DFT results

formula; case; functional; remark; core-level N 1s binding energy (from the vacuum level of the adsorbate-free surface, calibrated to one measured line) [eV]; core-level N 1s binding-energy shift (relative to the substrate's own line) [eV]; initial-state part of the N 1s shift (relative to the substrate's own line) [eV]; final-state (screening) part of the N 1s shift (relative to the substrate's own line) [eV]
(0001) surface of β-Si3N4 with NH2 and NH coverages of 6.0 and 6.0 nm⁻²; "N atom (in a molecule with no bond to the surface; bonded to 2 C and Sn; accepting an H bond from N; one of 4 alike) of intact adsorbed Sn(NMe2)4, surface concentration Γ = 0.67 nm⁻²"; r2SCAN ΔSCF on r2SCAN+rVV10 geometries; its lab check passed, but had no case like this; 402.93; 2.51; 2.13; 0.38